DFT results

Sn4Ru4Sr3 (I-43m) was studied in DFT-r2SCAN, where its absorption of a small sphere in water (400 to 700 nm) equals 16 μm²/μm³ and its absorption of a small sphere in water (700 to 1350 nm) equals 7.2 μm²/μm³. Mg2AlSi (P21/m) was studied in DFT-r2SCAN, where its resistivity times mean free path along worst axis equals 33.8 ×10⁻¹⁶ Ω m². Within DFT-r2SCAN, CoGdC (P4_2/mmc) is found to have a log moment slope with log volume of 0.30 and a hydrostatic bulk modulus of 128 GPa. AlGa3N4 (Pm) was studied in r²SCAN shifted to the HSE06 gap, where its refractive index at long wavelengths equals 2.16, its electronic permittivity equals 4.67, its refractive index at 589 nm equals 2.22, its birefringence at long wavelengths equals 0.028, its birefringence at 589 nm equals 0.031 and its Abbe number equals 29. Within r²SCAN+rVV10, HgSrBaAs2 (Cmc2_1) is found to have a nearest neighbours (Hg–As) of 2.72 Å, a nearest neighbours (Sr–As) of 3.06 Å and a nearest neighbours (Ba–As) of 3.24 Å. Within DFT-r2SCAN, Sc2AuAl (P4/mmm) is found to have a volume of 19.3 Å³/atom. Within DFT-r2SCAN, Pt2Rh3B2 (C2/m) is found to have a volume of 12.3 Å³/atom. Within DFT-r2SCAN, Cu6MgSi2 (P4/mmm) is found to have a wavelength (dip in reflectance) of 400 nm and a reflectance (dip in reflectance) of 51 %. Within DFT-r2SCAN, YbNaAs2O7 (C2) is found to have a site moments (Yb) of 0.95 μB. Within DFT-r2SCAN, Tl3Ca7N2 (Cmmm) is found to have a states at the Fermi level per eV per atom of its element (Ca 3d) of 0.26, a states at the Fermi level per eV per atom of its element (Tl 6s) of 0.018, a states at the Fermi level per eV per atom of its element (Tl 6p) of 0.91 and a states at the Fermi level per eV per atom of its element (N 2p) of 0.082. Pt12PdMn3 (P4/mmm) was studied in DFT-r2SCAN, where its magnetic moment equals 0.00 μB/atom. Ga4Mg2Sr (Immm) was studied in DFT-r2SCAN (remark: metallic, and in good metals electrons carry most of the heat), where its bulk over shear modulus equals 1.91, its longitudinal sound speed equals 4.41 km/s, its transverse sound speed equals 2.45 km/s, its mean sound speed equals 2.73 km/s, its Debye temperature equals 288 K and its minimum lattice thermal conductivity equals 0.65 W/(m K).